In the lab, Sc (α, close-packed hexagonal, P63/mmc) shows a shear modulus of 29.1 GPa (300 K). In the lab, Sc (α, hcp, P63/mmc) shows a Young's modulus of 75.2 GPa (300 K). According to PBEsol, Sc in Fm3̄m has a density of states within about 0.2 eV of the Fermi energy of 1.836 states/eV per atom, an average band velocity magnitude at EF of 2.743 10⁵ m/s, a G_VRH of 25.05 GPa, a Hill-averaged Young's modulus of 65.10 GPa, an elastic stiffness c11 of 74.11 GPa and an elastic stiffness c12 of 44.00 GPa. At the rev-vdW-DF2 level, Co2PCl in R3m (at 1 GPa) shows a density of states within about 0.2 eV of the Fermi energy of 0.482 states/eV per atom, an average band velocity magnitude at EF of 2.474 10⁵ m/s, a spin polarization P close to the Fermi level of -13.89 % and a maximum local spin moment of 1.541 μ_B. At the MACE-MPA-0+D3(BJ) (machine-learned potential) level, wurtzite MgTe in P63mc (+1.5% biaxial strain in the (0001) plane) shows a frequency of the lowest Γ-point optical mode (negative values denote imaginary frequencies) of 32.93 cm-1. At the PBEsol level, ordered MgS₀.₅Se₀.₅ in P3m1 (+2% [0001] uniaxial strain, lateral dimensions fixed) shows a frequency of the lowest Γ-point optical mode (negative values denote imaginary frequencies) of 70.05 cm-1 and a direction-averaged optical dielectric constant of 4.431.